[PET-MAD-S 1.6 (machine-learned potential)] Au₅La (#216): lowest zone-centre optic mode frequency (negative when imaginary) = 42.04 cm-1
[r²SCAN] B4N2AsP (Pm), at 3 GPa: lowest zone-centre optic mode frequency (negative when imaginary) = 173.9 cm-1
[r²SCAN] ordered Cd₀.₇₅Zn₀.₂₅O (#6), [001], [010] shear strain component = +5.4%: lowest zone-centre optic mode frequency (negative when imaginary) = 47.03 cm-1
[GGA-PBEsol] LiAg4F5 (I4/m): lowest zone-centre optic mode frequency (negative when imaginary) = -98.35 cm-1
[BEEF-vdW] orthorhombic GeS (#62), [010], [100] shear strain component = +3%: lowest zone-centre optic mode frequency (negative when imaginary) = 33.18 cm-1
[MACE-MPA-0 (machine-learned potential)] AlIn₃NP₃ (#8), [001], [010] shear strain component = +5.4%: lowest zone-centre optic mode frequency (negative when imaginary) = 57.25 cm-1
[r²SCAN] As₂Ga₃InP₂ (#38): lowest zone-centre optic mode frequency (negative when imaginary) = 59.63 cm-1
[GGA-PBEsol] AgKO₂Tl₂ (#8), lattice parameters set to KNaTl₂O₂ values: lowest zone-centre optic mode frequency (negative when imaginary) = 41.71 cm-1
[GGA-PBEsol] CuInSSe (#24): lowest zone-centre optic mode frequency (negative when imaginary) = 61.76 cm-1
[PET-OMAD-S (machine-learned potential)] AgAu₄Ba₂Bi₃ (#115): lowest zone-centre optic mode frequency (negative when imaginary) = -39.58 cm-1
[r²SCAN] Co₂Si₂Sr (#139), lattice parameters set to SrCo₂Ge₂ values: lowest zone-centre optic mode frequency (negative when imaginary) = 137.6 cm-1
[r²SCAN] AlSb₂Tl (#122), lattice parameters set to AlTlBi₂ values: lowest zone-centre optic mode frequency (negative when imaginary) = 37.59 cm-1
[r²SCAN] GeS₂ (#43), [001], [010] shear strain component = +4.5%: lowest zone-centre optic mode frequency (negative when imaginary) = 34.77 cm-1, average electronic part of the relative permittivity = 4.273, zero-frequency electronic refractive index (directional average) = 2.067; vs observed: unstrained GeS2 (orthorhombic, Fdd2): refractive index 2.3 (single crystal, greatest principal value, yellow light)
[GGA-PBEsol] GaHNaP (#156): lowest zone-centre optic mode frequency (negative when imaginary) = 115.8 cm-1, average electronic part of the relative permittivity = 7.112, zero-frequency electronic refractive index (directional average) = 2.667, birefringence (n_e − n_o) = -0.535
[HSE06+D3(BJ)] cinnabar-type HgSe, under biaxial strain of +3% in the (11-20) plane: lowest zone-centre optic mode frequency (negative when imaginary) = 24.04 cm-1
[PET-MAD-S 1.6 (machine-learned potential)] FMgNSr (#160): lowest zone-centre optic mode frequency (negative when imaginary) = 142.5 cm-1
[MACE-MPA-0 (machine-learned potential)] α-CW, [0001], [11-20] shear strain component = +4.5%: lowest zone-centre optic mode frequency (negative when imaginary) = 558.0 cm-1
[MACE-MPA-0 (machine-learned potential)] CoIrLaV₂ (#63), lattice parameters set to LaTi₂CoIr values: lowest zone-centre optic mode frequency (negative when imaginary) = 62.81 cm-1
[r²SCAN] Al₃CuNi₂ (#65), at a pressure of 10 GPa: lowest zone-centre optic mode frequency (negative when imaginary) = 97.27 cm-1
[GFN1-xTB (tight binding)] CGe₄SiSn₂ (#42), +2.4% strain along the [001] axis, no transverse cell relaxation: lowest zone-centre optic mode frequency (negative when imaginary) = 50.02 cm-1
[PET-OMat-S (machine-learned potential)] IrSi₂Ti₂ (#127): lowest zone-centre optic mode frequency (negative when imaginary) = 77.03 cm-1
[r²SCAN] NbS₈SnWZr (#2): lowest zone-centre optic mode frequency (negative when imaginary) = 48.30 cm-1
[r2SCAN+D4] BaCdO2 (Pnma), on the lattice of SrCdO2: lowest zone-centre optic mode frequency (negative when imaginary) = 66.90 cm-1, average electronic part of the relative permittivity = 4.681, zero-frequency electronic refractive index (directional average) = 2.164
[r²SCAN] AlCu₂InS₃Se (#1): lowest zone-centre optic mode frequency (negative when imaginary) = 68.81 cm-1